Relaxed structures from a DFT study of interstitial H in amorphous In-La oxide (In:La = 5:1)

They can include metastable forms and reference structures, such as a clean host or a free molecule. Learned potentials proposed many of the starting structures, and made any amorphous part.

A periodic cell (HIn50La10O90, charge -1), relaxed in r2SCAN:
151
Lattice="12.7998 0 0 0 12.7998 0 0 0 12.7998" pbc="T T T"
O 11.703 3.498 0.133
La 1.635 2.98 0.269
In 1.576 6.679 0.279
In 11.133 1.495 0.659
In 1.045 11.995 0.838
In 8.108 0.552 0.877
O 9.47 6.049 0.877
O 4.715 8.903 0.899
O 10.048 12.251 1.093
O 6.394 1.822 1.263
O 3.156 5.573 1.254
In 6.507 10.051 1.315
In 11.132 4.948 1.447
In 4.791 6.828 1.422
O 0.175 1.009 1.495
O 3.634 2.417 1.472
In 4.633 0.512 1.736
O 12.796 6.231 1.659
O 9.4 2.082 1.797
O 6.801 6.317 1.837
O 6.723 12.108 1.793
O 10.615 8.497 1.889
O 2.104 8.193 2.007
O 2.971 11.946 2.046
In 12.71 8.489 2.147
La 7.399 3.788 2.237
In 3.352 9.877 2.241
In 9.936 10.496 2.304
O 0.219 10.623 2.307
O 8.1 9.425 2.414
O 0.957 3.644 2.457
In 3.215 4.119 2.842
La 8.84 7.197 3.138
O 5.293 10.379 3.162
O 5.331 4.17 3.286
In 0.77 1.765 3.39
O 10.964 5.097 3.46
O 4.651 7.391 3.65
In 0.256 5.384 3.694
O 9.151 12.151 3.71
In 9.638 1.403 3.826
O 4.871 0.313 3.872
O 8.298 4.954 3.916
In 6.87 12.238 3.905
O 0.25 7.631 4.123
O 11.652 1.653 4.152
O 2.704 2.48 4.197
O 2.285 5.495 4.16
In 2.496 7.578 4.174
O 10.978 10.04 4.152
O 7.518 1.52 4.325
O 2.696 9.91 4.325
O 1.252 12.763 4.291
In 0.037 11.114 4.44
In 3.178 12.039 4.463
In 5.847 5.838 4.605
In 5.867 9.134 4.688
La 5.097 2.415 5.144
O 7.152 7.59 5.063
O 7.379 10.712 5.239
O 9.939 7.208 5.272
O 12.782 4.334 5.527
In 9.614 11.099 5.525
La 9.964 4.791 5.625
In 11.693 8.42 5.575
O 4.423 4.681 5.783
H 6.975 5.07 5.816
O 9.762 2.27 5.895
In 1.966 3.321 5.928
O 11.534 12.089 5.962
O 0.453 9.916 6.218
In 11.655 1.334 6.291
O 2.803 7.631 6.266
O 4.941 9.865 6.463
O 2.842 11.806 6.537
In 7.971 1.442 6.585
O 6.081 0.363 6.727
In 2.626 9.718 6.651
O 3.527 2.01 6.842
O 10.233 9.561 6.809
O 0.729 1.86 6.875
In 8.717 7.943 6.904
O 6.614 2.913 7.029
O 8.785 12.35 7.074
In 3.605 5.918 7.194
O 12.123 7.219 7.21
In 6.755 11.259 7.239
In 0.011 5.286 7.407
O 1.984 4.631 7.503
O 8.59 5.875 7.582
In 2.133 0.552 7.702
In 6.682 4.873 7.665
O 11.008 4.351 7.811
O 5.506 6.613 7.783
O 7.333 9.272 7.854
In 5.274 8.627 8.104
La 11.947 10.984 8.104
O 11.187 0.806 8.501
La 5.169 1.742 8.617
O 3.187 9.101 8.687
O 4.848 4.105 8.928
O 8.638 2.008 8.964
O 9.616 7.957 8.986
In 10.697 2.774 9.051
O 0.907 12.266 9.119
In 11.633 7.575 9.209
In 9.096 12.776 9.202
O 7.214 11.77 9.307
O 0.394 6.051 9.4
O 3.292 6.184 9.384
O 2.961 1.412 9.479
In 1.878 7.649 9.504
O 0.2 9.112 9.588
In 9.103 6.011 9.721
La 2.418 3.922 9.79
O 7.214 5.021 9.843
O 10.176 11.117 9.779
O 12.689 2.951 10.033
In 5.261 6.005 10.126
O 5.8 8.215 10.071
O 4.521 11.605 10.139
La 8.077 9.429 10.319
In 12.729 0.785 10.408
O 9.84 4.08 10.511
In 7.896 3.148 10.672
O 6.277 1.825 10.769
O 10.995 6.52 10.972
In 3.017 12.7 11.031
In 12.026 4.702 11.085
In 6.262 12.371 11.149
La 4.284 9.48 11.317
O 8.433 7.282 11.389
O 10.934 0.904 11.469
O 2.253 8.06 11.55
O 3.581 3.437 11.626
In 0.697 9.67 11.597
O 8.307 12.795 11.689
O 1.417 0.855 11.938
O 1.154 4.984 11.86
In 10.354 11.59 11.868
O 6.462 10.394 12.042
O 12.447 11.403 12.049
O 5.399 6.368 12.168
O 9.589 9.687 12.201
O 2.35 10.89 12.213
O 4.633 0.398 12.416
In 5.207 2.618 12.477
O 7.221 3.921 12.545
In 7.433 6.029 12.624
In 10.375 7.813 12.623
O 12.571 8.236 12.759

A periodic cell (HIn50La10O90, charge -1), relaxed in HSE06:
151
Lattice="12.7998 0 0 0 12.7998 0 0 0 12.7998" pbc="T T T"
O 11.664 3.498 0.161
La 1.63 2.946 0.277
In 1.574 6.666 0.282
In 11.133 1.477 0.674
In 8.102 0.544 0.879
O 9.503 6.083 0.874
O 4.724 8.905 0.89
In 1.037 11.964 0.869
O 10.021 12.21 1.092
O 3.168 5.582 1.243
O 6.385 1.822 1.253
In 6.507 10.068 1.317
In 4.797 6.832 1.392
O 0.176 0.994 1.503
O 3.618 2.403 1.491
In 11.136 4.966 1.47
In 4.626 0.514 1.749
O 0.012 6.22 1.67
O 9.393 2.042 1.808
O 6.796 6.287 1.813
O 6.725 12.119 1.815
O 10.626 8.521 1.887
O 2.108 8.206 2.016
O 2.988 11.921 2.038
La 7.366 3.792 2.229
In 12.718 8.489 2.154
In 3.376 9.862 2.257
In 9.929 10.497 2.335
O 8.108 9.42 2.376
O 0.252 10.604 2.358
O 0.971 3.625 2.454
In 3.211 4.114 2.831
La 8.819 7.2 3.123
O 5.313 10.361 3.151
O 5.323 4.165 3.312
In 0.757 1.766 3.399
O 11.022 5.074 3.476
O 4.636 7.395 3.615
In 0.292 5.38 3.693
O 9.151 12.162 3.735
In 9.623 1.409 3.841
O 8.377 4.922 3.84
O 4.857 0.307 3.886
In 6.87 12.254 3.912
O 2.311 5.51 4.124
O 0.252 7.631 4.124
O 11.643 1.641 4.165
O 2.69 2.508 4.221
In 2.501 7.579 4.162
O 10.97 10.063 4.167
O 2.752 9.905 4.339
O 1.253 12.755 4.262
O 7.5 1.508 4.354
In 0.026 11.124 4.46
In 3.165 12.033 4.463
In 5.796 5.861 4.596
In 5.869 9.151 4.695
O 7.122 7.582 4.996
La 5.072 2.421 5.157
O 7.366 10.739 5.247
O 9.923 7.228 5.252
O 0.027 4.354 5.533
In 9.615 11.116 5.541
La 9.981 4.808 5.588
In 11.692 8.421 5.566
H 7.022 5.095 5.742
O 4.466 4.709 5.825
O 9.746 2.276 5.894
In 1.937 3.288 5.962
O 11.533 12.088 5.988
O 2.812 7.622 6.249
O 0.456 9.91 6.205
In 11.632 1.328 6.3
O 4.954 9.856 6.471
O 2.819 11.797 6.529
In 7.951 1.461 6.598
In 2.636 9.708 6.634
O 6.085 0.379 6.804
O 3.516 2 6.837
O 10.236 9.57 6.801
O 0.718 1.816 6.857
In 8.761 7.952 6.923
O 6.597 2.942 7.025
O 8.778 12.371 7.075
In 3.589 5.921 7.207
O 12.084 7.218 7.206
In 6.772 11.268 7.254
In 0.021 5.31 7.404
O 1.983 4.62 7.515
In 6.691 4.907 7.6
O 8.596 5.895 7.566
In 2.131 0.537 7.704
O 11.023 4.356 7.759
O 5.497 6.61 7.804
O 7.342 9.261 7.835
In 5.281 8.628 8.103
La 11.954 10.974 8.109
O 11.165 0.858 8.495
La 5.139 1.801 8.626
O 3.186 9.095 8.661
O 8.627 2.004 8.972
In 10.665 2.817 9.008
O 4.798 4.109 8.966
O 9.636 7.952 8.994
O 0.848 12.294 9.095
In 11.648 7.568 9.22
In 9.098 12.781 9.197
O 7.247 11.725 9.325
O 0.426 6.092 9.378
O 3.295 6.202 9.392
O 2.946 1.396 9.472
In 1.894 7.673 9.517
O 0.195 9.113 9.611
In 9.091 6.015 9.709
La 2.422 3.97 9.819
O 7.205 5.011 9.783
O 10.211 11.161 9.776
O 12.65 2.985 10.018
In 5.275 6.017 10.103
O 5.784 8.242 10.067
O 4.517 11.612 10.177
La 8.075 9.411 10.315
In 12.72 0.847 10.367
O 9.82 4.091 10.479
In 7.873 3.163 10.647
O 6.27 1.824 10.758
O 11.007 6.504 10.968
In 11.998 4.681 11.122
In 6.273 12.365 11.139
In 3.02 12.723 11.058
La 4.287 9.505 11.329
O 8.418 7.248 11.363
O 10.978 0.861 11.505
O 3.55 3.369 11.646
O 2.264 8.062 11.559
In 0.703 9.651 11.619
O 8.297 0.003 11.703
O 1.385 0.858 11.911
O 1.136 4.961 11.87
In 10.372 11.568 11.875
O 5.415 6.344 12.145
O 9.621 9.645 12.109
O 6.468 10.398 12.05
O 2.339 10.904 12.194
O 12.429 11.312 12.172
O 4.64 0.394 12.431
In 5.201 2.584 12.465
O 7.242 3.918 12.531
In 7.439 6.017 12.616
In 10.402 7.81 12.623
O 12.592 8.202 12.772

A periodic cell (HIn50La10O90, charge -1), relaxed in r2SCAN:
151
Lattice="12.7998 0 0 0 12.7998 0 0 0 12.7998" pbc="T T T"
La 1.57 2.98 0.292
O 11.603 3.489 0.277
In 1.442 6.555 0.269
In 11.045 1.454 0.529
In 7.99 0.337 0.783
In 0.952 12.067 0.804
O 9.397 5.975 1.007
O 10.004 12.099 1.013
O 4.54 9.02 1.081
O 3.075 5.455 1.203
O 6.376 1.782 1.276
In 4.622 6.862 1.374
O 0.048 1.004 1.52
O 9.223 1.853 1.45
O 3.564 2.401 1.456
In 6.386 9.995 1.462
O 12.707 6.075 1.713
In 4.644 0.539 1.76
In 10.945 4.759 1.832
O 6.67 6.329 1.904
O 10.592 8.521 1.878
O 6.624 12.03 1.94
O 2.013 7.996 1.975
In 2.779 9.951 1.972
O 2.991 12.065 2.136
In 12.639 8.335 2.185
La 7.52 3.711 2.299
In 9.898 10.505 2.333
O 8.11 9.409 2.381
O 0.543 10.476 2.354
O 0.873 3.633 2.551
In 3.177 4.073 2.841
O 9.757 3.6 3.241
La 8.854 7.273 3.161
O 5.286 4.038 3.275
In 0.71 1.752 3.42
O 4.533 7.319 3.483
In 9.73 1.539 3.562
O 10.936 5.852 3.663
O 9.24 12.255 3.692
In 0.257 5.453 3.774
O 4.964 0.321 3.907
In 7.028 12.43 4.01
O 11.017 10.097 4.136
O 2.692 2.464 4.234
O 7.854 5.248 4.245
In 2.531 7.569 4.15
O 0.327 7.674 4.185
O 3.042 9.902 4.199
O 11.644 1.559 4.294
O 2.321 5.415 4.295
In 5.858 5.894 4.257
O 1.239 12.766 4.278
O 7.698 1.659 4.392
In 3.193 12.09 4.388
In 5.592 9.468 4.477
In 0.05 11.133 4.469
La 5.141 2.44 5.155
O 9.772 7.448 5.342
O 6.708 7.734 5.281
O 7.487 10.823 5.253
La 9.858 4.872 5.54
O 12.669 4.37 5.582
In 11.678 8.459 5.573
In 9.665 11.199 5.564
In 1.883 3.355 5.914
O 5.009 4.948 5.933
O 11.602 12.064 6.051
H 6.34 7.504 6.16
O 2.917 7.718 6.209
O 0.543 9.928 6.169
In 11.672 1.294 6.382
O 9.973 2.562 6.515
O 4.983 10.053 6.506
O 2.853 11.889 6.463
In 8.106 1.573 6.641
In 2.68 9.795 6.613
O 6.163 0.524 6.694
O 3.562 2.172 6.848
O 0.744 1.908 6.938
O 6.739 3.083 6.899
O 10.325 9.674 6.865
In 8.795 8.099 7.061
O 8.836 12.452 7.118
In 3.687 6.022 7.154
O 12.161 7.349 7.233
In 6.783 11.371 7.208
O 2.034 4.761 7.399
In 0 5.396 7.416
O 8.423 5.96 7.429
In 6.578 4.992 7.582
In 2.214 0.617 7.681
O 5.56 6.844 7.787
O 7.373 9.384 7.919
O 10.881 4.858 8.118
In 5.268 8.847 8.175
La 11.988 10.945 8.177
O 11.164 0.888 8.569
La 5.268 1.917 8.596
O 3.163 9.202 8.655
In 10.518 2.916 8.77
O 4.858 4.218 8.869
O 8.495 2.015 8.997
O 9.64 7.914 9.038
O 0.96 12.353 9.106
In 9.038 0.009 9.304
In 11.672 7.52 9.278
O 7.084 11.852 9.276
O 3.068 1.463 9.441
O 0.537 6.146 9.352
O 3.364 6.275 9.366
In 1.92 7.736 9.473
In 9.141 5.928 9.63
O 0.177 9.126 9.679
O 10.135 11.113 9.739
La 2.386 4.063 9.772
O 7.207 5.049 9.808
O 12.613 3.038 9.93
In 5.329 6.142 10.103
O 5.804 8.322 10.109
In 12.662 0.934 10.235
O 4.369 11.487 10.275
La 8.063 9.41 10.397
O 9.766 3.974 10.53
In 7.82 3.185 10.737
O 6.221 1.844 10.82
In 2.989 0.015 10.987
O 10.987 6.416 10.971
In 6.159 12.332 11.133
In 11.836 4.537 11.213
O 10.939 0.77 11.406
O 8.421 7.186 11.405
La 4.265 9.43 11.468
O 3.487 3.394 11.604
O 2.237 7.993 11.57
O 8.252 12.643 11.595
In 0.681 9.538 11.727
O 1.044 4.892 11.819
In 10.4 11.465 11.827
O 1.33 0.815 11.903
O 9.688 9.535 12.076
O 12.443 11.251 12.146
O 5.347 6.568 12.167
O 6.432 10.381 12.168
O 4.584 0.405 12.418
In 5.142 2.647 12.522
O 7.068 3.972 12.597
In 10.341 7.652 12.643
O 2.299 10.682 12.618
In 7.36 6.063 12.713
O 12.535 8.054 12.796

A periodic cell (HIn50La10O90, charge -1), relaxed in HSE06:
151
Lattice="12.7998 0 0 0 12.7998 0 0 0 12.7998" pbc="T T T"
O 12.546 8.024 0.012
La 1.573 2.955 0.293
O 11.576 3.487 0.286
In 1.444 6.541 0.292
In 11.057 1.448 0.534
In 8.003 0.333 0.794
In 0.948 12.037 0.813
O 9.428 6 0.99
O 9.967 12.041 0.999
O 4.563 9.003 1.082
O 3.088 5.452 1.191
O 6.386 1.791 1.285
In 4.652 6.838 1.348
O 0.059 0.985 1.511
O 9.254 1.813 1.475
O 3.571 2.406 1.456
In 6.385 10.008 1.481
O 12.704 6.061 1.727
In 4.658 0.559 1.783
In 10.934 4.761 1.834
O 6.695 6.282 1.864
O 10.602 8.536 1.877
O 2.001 7.993 1.985
In 2.789 9.933 1.985
O 6.642 12.04 1.952
O 3.048 12.04 2.144
In 12.642 8.339 2.194
La 7.497 3.716 2.3
O 8.109 9.392 2.372
O 0.552 10.47 2.375
In 9.886 10.498 2.361
O 0.88 3.609 2.533
In 3.174 4.075 2.837
La 8.86 7.261 3.136
O 9.714 3.608 3.227
O 5.282 4.025 3.301
In 0.702 1.749 3.421
O 4.518 7.247 3.432
In 9.719 1.555 3.585
O 10.927 5.831 3.665
O 9.246 12.266 3.707
In 0.252 5.454 3.768
O 4.968 0.329 3.928
In 7.038 12.438 4.008
In 2.543 7.549 4.131
O 11.019 10.119 4.146
O 2.681 2.489 4.239
O 7.841 5.274 4.234
O 0.317 7.671 4.186
O 3.021 9.893 4.205
O 1.244 12.754 4.231
O 11.635 1.574 4.294
O 2.305 5.417 4.265
In 5.845 5.89 4.268
O 7.69 1.646 4.418
In 3.195 12.075 4.369
In 5.633 9.518 4.498
In 0.055 11.135 4.48
La 5.127 2.44 5.164
O 9.762 7.457 5.329
O 6.665 7.741 5.258
O 7.494 10.864 5.277
La 9.838 4.882 5.526
O 12.685 4.394 5.578
In 11.67 8.46 5.566
In 9.673 11.222 5.577
In 1.875 3.361 5.918
O 5.006 4.969 5.949
O 11.603 12.076 6.065
H 6.341 7.534 6.151
O 2.942 7.708 6.181
O 0.538 9.925 6.164
In 11.651 1.303 6.386
O 2.833 11.878 6.434
O 9.945 2.567 6.489
O 5.004 10.071 6.526
In 2.683 9.784 6.58
In 8.082 1.582 6.662
O 6.159 0.535 6.776
O 3.549 2.168 6.831
O 0.738 1.892 6.883
O 6.72 3.098 6.9
O 10.32 9.681 6.852
In 8.822 8.096 7.069
O 8.833 12.47 7.129
In 3.681 6.027 7.17
O 12.134 7.357 7.233
In 6.796 11.377 7.233
O 2.03 4.762 7.403
In 0.002 5.419 7.401
O 8.417 5.963 7.425
In 2.193 0.608 7.645
In 6.572 5.005 7.58
O 5.548 6.845 7.825
O 7.379 9.36 7.911
O 10.896 4.85 8.091
In 5.265 8.851 8.175
La 11.997 10.921 8.17
O 11.143 0.958 8.571
La 5.227 1.966 8.589
O 3.153 9.194 8.613
In 10.487 2.941 8.748
O 4.841 4.246 8.872
O 8.487 2.01 8.997
O 9.655 7.901 9.038
O 0.876 12.384 9.019
In 9.04 0.013 9.303
O 0.557 6.17 9.329
In 11.683 7.51 9.286
O 7.125 11.782 9.308
O 3.038 1.458 9.399
O 3.355 6.285 9.375
In 1.932 7.757 9.489
In 9.135 5.933 9.633
O 0.174 9.117 9.704
O 10.163 11.151 9.742
La 2.369 4.109 9.795
O 7.203 5.052 9.795
O 12.649 3.05 9.966
In 5.329 6.172 10.085
O 5.769 8.361 10.119
In 12.662 0.953 10.211
O 4.357 11.526 10.33
La 8.057 9.393 10.384
O 9.754 3.977 10.505
In 7.803 3.186 10.71
O 6.197 1.858 10.79
In 3.056 0.134 11.016
O 10.997 6.398 10.967
In 6.184 12.331 11.133
In 11.83 4.521 11.229
O 10.991 0.737 11.436
O 8.415 7.168 11.386
La 4.262 9.478 11.501
O 3.461 3.3 11.592
O 2.249 7.996 11.575
O 8.24 12.705 11.603
O 1.041 4.886 11.839
In 0.687 9.507 11.753
In 10.424 11.441 11.828
O 1.336 0.783 11.895
O 9.717 9.503 12.002
O 5.366 6.514 12.149
O 6.44 10.392 12.186
O 12.444 11.196 12.193
O 4.629 0.422 12.443
In 5.153 2.639 12.517
O 7.09 3.95 12.584
In 10.358 7.651 12.637
In 7.375 6.035 12.687
O 2.286 10.629 12.684

A periodic cell (In50La10O90), relaxed in r2SCAN:
150
Lattice="12.7998 0 0 0 12.7998 0 0 0 12.7998" pbc="T T T"
O 12.567 8.029 0.036
O 11.646 3.497 0.231
La 1.594 2.933 0.286
In 1.523 6.52 0.3
In 11.074 1.48 0.508
In 7.985 0.331 0.761
In 0.979 12.031 0.84
O 9.451 5.962 0.985
O 9.927 12.039 1.044
O 4.753 9.067 1.088
In 6.655 9.969 1.138
O 6.406 1.74 1.289
O 3.178 5.515 1.264
O 3.624 2.415 1.446
In 4.753 6.886 1.412
O 0.056 0.978 1.523
O 9.256 1.808 1.452
In 4.649 0.523 1.726
O 0.007 6.081 1.735
In 11.008 4.753 1.801
O 6.769 6.33 1.884
O 10.623 8.507 1.903
In 2.943 9.978 1.932
O 6.603 11.935 1.891
O 2.146 8.042 2.02
O 2.962 12.103 2.103
In 12.698 8.334 2.203
La 7.569 3.694 2.314
O 8.06 9.399 2.442
O 0.656 10.441 2.434
In 9.903 10.455 2.353
O 0.911 3.607 2.539
In 3.249 4.066 2.833
O 9.847 3.546 3.216
La 8.872 7.243 3.194
O 5.346 4.099 3.31
In 0.739 1.729 3.415
In 9.767 1.489 3.555
O 11 5.808 3.631
O 4.68 7.401 3.554
In 0.308 5.421 3.772
O 9.211 12.178 3.765
O 4.985 0.338 3.857
O 3.689 10.027 4.021
In 7.022 12.445 3.957
In 2.607 7.504 4.108
O 11.064 10.074 4.135
O 2.728 2.456 4.22
O 7.935 5.166 4.231
O 0.403 7.657 4.192
O 11.679 1.409 4.285
O 7.725 1.652 4.339
O 2.382 5.402 4.29
O 1.3 12.76 4.319
In 5.99 5.933 4.384
In 3.257 12.108 4.41
In 0.082 11.136 4.483
In 5.566 9.187 4.782
La 5.163 2.45 5.131
O 6.996 7.732 5.138
O 7.095 10.733 5.084
O 9.897 7.317 5.364
La 9.92 4.789 5.508
O 12.719 4.318 5.563
In 11.724 8.401 5.591
In 9.74 11.149 5.564
In 1.917 3.309 5.919
O 5.027 4.946 5.964
O 3.121 7.785 6.122
O 0.633 9.895 6.141
O 11.655 11.999 6.099
In 11.703 1.236 6.388
O 9.989 2.472 6.472
O 2.874 11.835 6.473
O 6.169 0.488 6.602
In 8.111 1.524 6.604
O 4.925 10.012 6.66
O 3.568 2.111 6.831
O 10.301 9.595 6.823
In 2.684 9.77 6.8
O 6.734 3.022 6.887
In 8.632 7.967 6.889
O 0.753 1.89 6.964
O 8.79 12.35 7.022
In 3.69 6.027 7.16
In 6.737 11.332 7.15
O 12.383 7.372 7.257
O 2.062 4.755 7.375
In 0.025 5.348 7.406
O 8.409 5.855 7.401
In 6.569 4.917 7.612
In 2.206 0.567 7.677
O 7.377 9.36 7.853
O 10.899 4.81 8.04
O 5.526 6.71 7.971
In 5.328 8.724 8.203
La 11.989 10.85 8.199
O 11.143 0.832 8.566
La 5.281 1.832 8.565
In 10.537 2.882 8.75
O 3.16 9.053 8.752
O 4.855 4.096 8.904
O 9.626 7.838 8.913
O 8.515 1.968 8.951
O 0.923 12.288 9.066
In 11.647 7.466 9.233
O 7.089 11.884 9.194
In 9.061 12.763 9.26
O 3.061 1.405 9.432
O 0.468 6.011 9.405
O 3.327 6.168 9.409
In 9.126 5.89 9.596
In 1.871 7.597 9.568
La 2.422 3.951 9.747
O 0.175 9.047 9.724
O 7.207 4.989 9.822
O 10.144 11.062 9.75
O 12.62 2.987 9.914
In 5.31 6.057 10.137
O 5.843 8.286 10.141
In 12.668 0.888 10.222
O 4.376 11.475 10.237
La 8.123 9.335 10.294
O 9.796 3.956 10.483
In 7.857 3.135 10.712
O 6.239 1.818 10.797
O 10.99 6.419 10.965
In 3.019 12.793 11.011
In 11.917 4.569 11.149
In 6.19 12.346 11.053
O 10.971 0.706 11.425
O 8.444 7.159 11.363
La 4.275 9.409 11.404
O 3.504 3.333 11.612
O 2.268 7.956 11.623
O 8.272 12.655 11.57
O 1.108 4.862 11.843
In 0.699 9.506 11.754
O 1.332 0.756 11.895
In 10.383 11.432 11.857
O 6.497 10.377 11.953
O 9.611 9.518 12.135
O 5.394 6.516 12.184
O 12.42 11.171 12.256
O 4.627 0.375 12.398
In 5.191 2.639 12.511
O 7.115 3.916 12.591
In 10.368 7.644 12.65
O 2.338 10.65 12.616
In 7.422 6.01 12.685
